ωB97M-V/SMD//B3LYP-D4 with no outer waters gives [Ta(C4H4O5)(OH)3(H2O)] in water (distorted octahedral, singlet, ligand bound by 1 alcohol O and 1 carboxyl O, protonated at carboxyl O; ligand, in any protonation state: L-malate) a Wiberg bond order from Ta to the ligand's alcohol O of 0.83, a Wiberg bond index between Ta and the carboxyl O of the ligand of 0.48, a lowest Wiberg index between tantalum and a hydroxo ligand of 0.90, a highest Wiberg bond index (WBI) between Ta and a hydroxide ligand of 0.97 and a WBI(Ta–OH₂) of 0.28.